Calculated properties

interfacial W in the Cu(111)/Ti-TiN(111) coincidence interface (Ti-terminated TiN), most stable site, one solute atom per 0.66 nm², matched at 4:3 surface cells, rotated by 30°, TiN strained by -2.4% and -2.4% by DFT (r2SCAN) (remark: an idealized interface, with no sites tried inside the TiN) => solute-to-nearest-Ti distance for the W solute 2.48 Å, solute-to-nearest-Cu distance for the W solute 2.50 Å, atoms-in-molecules (AIM) charge of the W solute atom -0.03 e, μ_Hirshfeld(W solute) 0.00 μB, Voronoi polyhedral volume of the W solute atom 13.1 Å³